{"compound": "trigonal NiCo5Fe6", "space_group": "P-3m1, trigonal", "system": "(10-10) face, 3.4 Å film", "method": "PBEsol", "remark": "doubtful", "D(E) averaged from about 0.2 eV below to about 0.2 eV above EF [states/eV per atom]": 0.946, "spin polarization near the Fermi level [%]": -51.80}
{"compound": "MnGe4Se5", "system": "(100) film, about 9 Å thick", "method": "r2SCAN", "electron affinity [eV]": 3.46}
{"compound": "cubic NiCdRb2F6", "space_group": "Fm-3m, cubic", "system": "neutral Cu in an interstitial position, 30-atom cell", "method": "r2SCAN+rVV10", "remark": "not the ground state", "total spin magnetic moment of the cell [μB]": 5, "largest on-site spin moment [μB]": 1.720}
{"compound": "rhombohedral Fe2O3 (ferric oxide)", "space_group": "R-3c, rhombohedral", "method": "WC", "magnetization M [μB per atom]": 0.40, "lab value": "Fe2O3 (γ, defect spinel, Fd-3m): saturation moment per atom 0.472 μB (4.2 K)"}
{"compound": "Zr2NbSe6", "system": "Te substituting for Se (next to 1 Nb and 2 Zr) in a sheet, 1 in 18", "method": "MS0", "work function Φ [eV]": 5.09}
{"compound": "tetragonal Cu4La5P4O4Cl2", "space_group": "I4/mmm, tetragonal", "method": "HSE06", "D(E) averaged from about 0.4 eV below to about 0.4 eV above EF [states/eV per atom]": 0.141}
{"compound": "monoclinic Co7V3", "space_group": "C2/m, monoclinic", "system": "(1 0 0) face, 6.2 Å film", "method": "PBEsol+SOC", "remark": "doubtful", "D(E) averaged from about 0.2 eV below to about 0.2 eV above EF [states/eV per atom]": 0.798, "largest on-site spin moment [μB]": 1.177, "maximum on-site orbital magnetic moment (absolute value) [μB]": 0.085}
{"compound": "EuGa2Al2", "space_group": "I4/mmm", "system": "neutral Al vacancy, 25-atom cell", "method": "r2SCAN", "D(E) averaged from about 0.4 eV below to about 0.4 eV above EF [states/eV per atom]": 0.900, "spin polarization near the Fermi level [%]": 73.57, "total spin magnetic moment of the cell [μB]": 34.77, "largest on-site spin moment [μB]": 6.502}
{"compound": "hexagonal Ti2CSb", "space_group": "P6_3/mmc, hexagonal", "system": "(10-10) face, 13.9 Å film", "method": "r2SCAN", "D(E) averaged from about 0.2 eV below to about 0.2 eV above EF [states/eV per atom]": 0.763}
{"compound": "trigonal ordered MoVS3.5Te0.5", "space_group": "P3m1, trigonal", "system": "neutral Mo monovacancy (6-fold site), 36-atom cell, from the pure elements", "method": "r2SCAN+D3(BJ)", "formation energy E_f [eV]": 6.52}
{"compound": "tetragonal AlRh3", "space_group": "P4/mbm, tetragonal", "method": "PBEsol+SOC", "D(E) averaged from about 0.4 eV below to about 0.4 eV above EF [states/eV per atom]": 0.889}
{"compound": "cubic IrSrSi", "space_group": "P2_13, cubic", "method": "PBEsol", "remark": "without LO-TO splitting", "top zone-centre optical mode [1/cm]": 402}
{"compound": "trigonal CuNb2CS2", "space_group": "P3m1, trigonal", "system": "(11-20) face, 5.0 Å film", "method": "LDA", "work function Φ [eV]": 4.85}
{"compound": "triclinic Bi2BaF12", "space_group": "P-1, triclinic", "system": "F-site O (site 4 of 6), 1 in 24", "method": "LDA", "theoretical energy gap between occupied and unoccupied states [eV]": 0.457}
{"compound": "trigonal Cu2Mg2Sr3As4", "space_group": "P-3m1, trigonal", "system": "Mg-site Ca, 1 in 8", "method": "r2SCAN", "lattice constant a [Å]": 4.340, "lattice parameter c [Å]": 16.02, "mean dopant–neighbour distance over the 4 closest atoms [Å]": 2.768, "change in average atomic volume [%]": 1.340}
{"compound": "tetragonal Sn5AuP4", "space_group": "I4/mmm, tetragonal", "method": "PET-MAD-S 1.6 (machine-learned potential)", "bulk elastic modulus [GPa]": 74}
{"compound": "Hf5C4N", "space_group": "Immm", "system": "(010) surface, 4.6 Å film", "method": "PBEsol", "surface energy per unit area [J/m^2]": 2.07}
{"compound": "trigonal ordered In0.5Ga0.25Al0.25As", "space_group": "P3m1, trigonal", "system": "In-site Mg (site 1 of 2), 1 in 8", "method": "r2SCAN", "lattice constant a [Å]": 4.127, "lattice parameter c [Å]": 13.78, "mean dopant–neighbour distance over the 4 closest atoms [Å]": 2.558, "change in average atomic volume [%]": -0.766}
{"compound": "perovskite barium stannate", "system": "Sn-site Ru, 1 in 8", "method": "LDA", "theoretical energy gap between occupied and unoccupied states [eV]": 0.000}
{"compound": "tetragonal Ga2MgTe4", "space_group": "I-42m, tetragonal", "system": "(1 0 1) face, 16.1 Å film", "method": "r2SCAN", "valence band maximum below the vacuum level [eV]": 5.61}
{"compound": "cubic Nb3CaBa4O12", "space_group": "Im-3m, cubic", "system": "Nb-site Zr, 1 in 6", "method": "r2SCAN-L", "D(E) averaged from about 0.4 eV below to about 0.4 eV above EF [states/eV per atom]": 0.191}
{"compound": "monoclinic W3Zr3N4", "space_group": "C2, monoclinic", "system": "neutral Zr on the W site (site 2 of 2), 30-atom cell, from the pure elements", "method": "r2SCAN+SOC", "remark": "doubtful: it includes the strain energy of another functional's geometry", "formation energy E_f [eV]": -2.97}
{"compound": "monoclinic AuSbTe", "space_group": "C2/m, monoclinic", "method": "PET-OMat-S (machine-learned potential)", "atomic volume [Å³ per atom]": 28.7}
{"compound": "rhombohedral CuAg3Co3", "space_group": "R3m, rhombohedral", "system": "(11-20) face, 6.7 Å film", "method": "PBEsol", "mean nearest-neighbor separation [Å]": 2.461, "geometric slab thickness excluding atomic radii [Å]": 5.662, "minimum nearest-neighbour distance [Å]": 2.223}
{"compound": "cubic Ir2FeMg", "space_group": "Fm-3m, cubic", "system": "neutral Fe monovacancy, 32-atom cell, from the pure elements", "method": "r2SCAN+rVV10", "remark": "doubtful: it includes the strain energy of another functional's geometry", "formation energy E_f [eV]": 3.93}
{"compound": "VCr2AlB4", "space_group": "Pmmm", "system": "W substituting for Cr, 1 in 8", "method": "optB86b-vdW", "D(E) averaged from about 0.4 eV below to about 0.4 eV above EF [states/eV per atom]": 0.391}
{"compound": "orthorhombic ordered CdS0.5Se0.5", "space_group": "Pmm2, orthorhombic", "system": "Cd-site In (site 5 of 6), 1 in 16", "method": "r2SCAN+SOC", "remark": "doubtful: it includes the strain energy of another functional's geometry", "substitution energy [eV]": 0.85}
{"compound": "trigonal Zn5MgS3Te3", "space_group": "P3m1, trigonal", "system": "neutral S monovacancy (site 1 of 3), 36-atom cell, from the pure elements", "method": "r2SCAN+D4", "formation energy E_f [eV]": 4.02}
{"compound": "trigonal Al3Ga3P4As2", "space_group": "P3m1, trigonal", "system": "neutral Al monovacancy (site 3 of 3), 48-atom cell", "method": "HSE06", "remark": "doubtful: the moment doesn't fit the electron count, so bands are partly filled on this k-mesh", "theoretical largest energy gap near the Fermi level [eV]": 0.914, "theoretical energy gap between occupied and unoccupied states [eV]": 0.000, "total spin magnetic moment of the cell [μB]": 1.5, "largest on-site spin moment [μB]": 0.316}
{"compound": "triclinic Ni7Co4Fe", "space_group": "P-1, triclinic", "system": "(0 0 1) face, 12.0 Å film", "method": "HSE06", "magnetization M [μB per atom]": 1.42}
{"compound": "cubic perovskite cesium cadmium chloride", "method": "LAK", "electron effective mass [m_e]": 0.29}
{"compound": "AlNaP2Se6", "system": "sheet", "method": "WC", "electron affinity [eV]": 3.86}